Computed values

* orthorhombic Al2 Ca2 O5 [Ima2], P_O defect (site 3 of 3), substitution level 1/20: DFT (PBEsol) substitution energy 7.25 eV
* orthorhombic Al1 Lu1 Si1 [Cmcm], V_Si^× defect, cell size N_atoms = 36: DFT (r2SCAN) density of states within about 0.4 eV of the Fermi energy 0.290 states/eV per atom
* tetragonal Co1 Ge2 Hf1 [P4/nmm], W_Hf defect, substitution level 1/8: PET-OMat-S (machine-learned potential) substitution energy 2.26 eV
* Pd5S2 [C2/c], (001) surface, 13.4 Å film: HSEsol density of states within about 0.2 eV of the Fermi energy 0.303 states/eV per atom
* (100) orthorhombic Cu1 Ni2 Ti1 surface [Pmmn], 6.3 Å slab: DFT (r2SCAN) work function Φ 4.61 eV
* (311) Cu3Au-type Pt3In surface, 7.2 Å slab: r²SCAN+SOC work function Φ 4.93 eV
* tetragonal Ba1 Li2 O4 Ti1 [I-42m], Ti_Li^× defect, cell size N_atoms = 32: hybrid DFT (HSE06) calculated width of the largest electronic gap close to EF 4.026 eV, calculated HOMO-LUMO energy gap ΔEHL 1.076 eV, total spin moment per cell 1 μB, largest on-site spin moment 0.689 μB
* orthorhombic Al3 As1 In2 P4 [Imm2]: DFT (r2SCAN) ΔEf -0.58 eV per atom
* (110) orthorhombic In1 Ni2 Zr2 surface [Cmmm], 11.3 Å slab: DFT (PBEsol) surface formation energy 2.09 J m-2
* (010) monoclinic Cd1 Mg2 O4 Zn1 surface [Cm], 6.7 Å slab: MACE-MPA-0 (machine-learned potential) surface formation energy 0.98 J m-2
* MnAlSi [P4/nmm], (001) surface, 17.1 Å film: v2-sregTM net magnetization 0.63 μB/atom
* monoclinic H8 Se1 Sr8 Te3 [C2/m]: DFT (r2SCAN) (remark: doubtful) directional harmonic mean hole mass ⟨1/mh*⟩⁻¹ 0.675 m_0
* tetragonal Au3 Ga4 La2 Mg1 [P-4m2], V_Ga^× defect (site 2 of 3), cell size N_atoms = 30: r²SCAN+SOC density of states within about 0.4 eV of the Fermi energy 0.504 states/eV per atom
* tetragonal Cr1 Ni2 [I4/mmm], V_Cr^× defect, cell size N_atoms = 27: DFT (r2SCAN) density of states within about 0.4 eV of the Fermi energy 1.145 states/eV per atom
* rhombohedral Al3 Sn1 Sr2 [R-3m]: DFT (PBEsol) density of states within about 0.4 eV of the Fermi energy 0.423 states/eV per atom
* Cu1 Pt2 Sc4 Zn1, (11-20)-oriented slab, approximately 9 Å thick, {110} in cubic notation: DFT (PBEsol) work function Φ 3.64 eV
* (11-20) rhombohedral Lu1 Na1 Se2 surface [R-3m], 10.0 Å slab: DFT (LDA) VBM depth below vacuum 4.95 eV
* hexagonal Bi3 Ca5 [P63/mcm], Ca_Bi^× defect, cell size N_atoms = 32: hybrid DFT (HSE06) density of states within about 0.4 eV of the Fermi energy 0.268 states/eV per atom
* tetragonal Ag1 Pd12 Y3 [P4/mmm], V_Y^× defect (site 1 of 2), cell size N_atoms = 32: TM density of states within about 0.4 eV of the Fermi energy 0.862 states/eV per atom
* orthorhombic Ga1 Mg2 Mn1 N4 [Pmn21], V_N^× defect (site 3 of 3), supercell size: 32 atoms, reference: pure elements: OFR2 (remark: doubtful: it includes the strain energy of another functional's geometry) formation energy 2.19 eV
* In2GaAlAs4 [I-42m], Si substituting for Ga, 1 in 5: hybrid DFT (HSE06) (remark: doubtful: it includes the strain energy of another functional's geometry) substitution energy 1.64 eV
* orthorhombic Ge5 Mg14 O24 [Pbam]: hybrid DFT (HSE06) calculated width of the largest electronic gap close to EF 5.534 eV, calculated HOMO-LUMO energy gap ΔEHL 5.534 eV
* rhombohedral S1 Sb4 Se7 Si1 [R3m]: DFT (r2SCAN) volume 28.7 Å³/atom
* orthorhombic Ag1 Cd2 Cu1 Ti8 [Pmm2]: HISS calculated Eg 0.00 eV